Simulation summary

CoPdGeSi [Pm] was studied in r²SCAN, where its density of states within about 0.2 eV of the Fermi level equals 0.282 states/eV per atom.
Ge<sub>9</sub>C [R3m] was studied in r²SCAN, where its density of states within about 0.2 eV of the Fermi level equals 0.066 states/eV per atom.
BiSbO4 [P-4m2] was studied in LDA, where its density of states within about 0.2 eV of the Fermi level equals 0.281 states/eV per atom.
Within PBE+rVV10L, Ta<sub>3</sub>W<sub>2</sub>Pt<sub>5</sub> [P4/mmm] (ε<sub>biax</sub> = -2.25% in the (001) plane) is found to have a density of states within about 0.2 eV of the Fermi level of 0.692 states/eV per atom, an energy relative to the unstrained cell of 24.00 meV/atom and a mean in-plane stress, positive in tension of -10.80 GPa.
rutile VO2 [P42/mnm] was studied in vdW-DF-C09, where its density of states within about 0.2 eV of the Fermi level equals 0.506 states/eV per atom, its spin polarisation near the Fermi level equals 92.27 % and its largest spin moment on one atom equals 1.004 μB.
Co2Si [P-62m] (at 5 GPa) was studied in PBE, where its density of states within about 0.2 eV of the Fermi level equals 0.859 states/eV per atom, its spin polarisation near the Fermi level equals -44.74 % and its largest spin moment on one atom equals 1.020 μB.
Within WC, GaBPAs [P3m1] is found to have a density of states within about 0.2 eV of the Fermi level of 0.081 states/eV per atom.
NbSn2S6 [P-3m1] was studied in LDA, where its density of states within about 0.2 eV of the Fermi level equals 0.294 states/eV per atom.